According to HSE06 hybrid DFT, CsKMg₄Rb₂Sb₄ (I4mm) (remark: doubtful: it includes the strain energy of another functional's geometry) has an energy of mixing from CsRbMg2Sb2 and KRbMg2Sb2 in the P4mm structure of 1.636 meV/atom.